When Al2B [P-3m1] (spin-orbit: if heavy) is calculated with anisotropic Eliashberg theory in r2SCAN, the superconducting temperature by anisotropic Eliashberg theory in r2SCAN, with any correction for spin-orbit coupling is 1.6 K.

When Pd2Ga3Ge [P-4m2] (spin-orbit: if heavy) is calculated with anisotropic Eliashberg theory in r2SCAN, the superconducting temperature by anisotropic Eliashberg theory in r2SCAN, with any correction for spin-orbit coupling is 2.8 K.

We ran anisotropic Eliashberg theory in r2SCAN on Ti2Nb2C3Cl2 [R-3m] and found that its superconducting temperature by anisotropic Eliashberg theory in r2SCAN, with any correction for spin-orbit coupling is 9.9 K.

When TiNb3V7Mo [Cm] is calculated with anisotropic Eliashberg theory in r2SCAN, the superconducting temperature by anisotropic Eliashberg theory in r2SCAN, with any correction for spin-orbit coupling is 0.8 K.

When NiZnGe [F-43m] (spin-orbit: if heavy) is calculated with anisotropic Eliashberg theory in r2SCAN, the superconducting temperature by anisotropic Eliashberg theory in r2SCAN, with any correction for spin-orbit coupling is 0.6 K.

When AlB2-type vanadium diboride [P6/mmm] is calculated with anisotropic Eliashberg theory in r2SCAN, the superconducting temperature by anisotropic Eliashberg theory in r2SCAN, with any correction for spin-orbit coupling is 0.4 K.

We ran anisotropic Eliashberg theory in r2SCAN on CrB-type YGe [Cmcm] (spin-orbit: if heavy) and found that its superconducting temperature by anisotropic Eliashberg theory in r2SCAN, with any correction for spin-orbit coupling is 0.0 K.

When TiFe8Ru2Si9 [R-3m] (spin-orbit: if heavy) is calculated with anisotropic Eliashberg theory in r2SCAN, the superconducting temperature by anisotropic Eliashberg theory in r2SCAN, with any correction for spin-orbit coupling is 0.0 K.

When Rh2B [Pbcn] (spin-orbit: if heavy) is calculated with anisotropic Eliashberg theory in r2SCAN, the superconducting temperature by anisotropic Eliashberg theory in r2SCAN, with any correction for spin-orbit coupling is 0.5 K.

We ran anisotropic Eliashberg theory in r2SCAN on Sc3BN [R-3m] (spin-orbit: if heavy) and found that its superconducting temperature by anisotropic Eliashberg theory in r2SCAN, with any correction for spin-orbit coupling is 0.5 K.

We ran anisotropic Eliashberg theory in r2SCAN on Ag [Fm-3m] and found that its superconducting temperature by anisotropic Eliashberg theory in r2SCAN, with any correction for spin-orbit coupling is 0.0 K.

We ran anisotropic Eliashberg theory in r2SCAN on MoTc6C [R-3] (spin-orbit: if heavy) and found that its superconducting temperature by anisotropic Eliashberg theory in r2SCAN, with any correction for spin-orbit coupling is 23.1 K.